| Formula | Space group | System | Method | Result |
|---|---|---|---|---|
| Cs₂NaTiCl₆ | - | (110) thin film, about 11 Å thick, with bromine in place of the outermost chlorine | r2SCAN | net magnetic moment 0.10 μB per atom |
| Hf4Ti2SiGe3 | Amm2 | - | r2SCAN | transverse speed of sound in a polycrystal 3.177 km/s; elastic Debye temperature 401.7 K |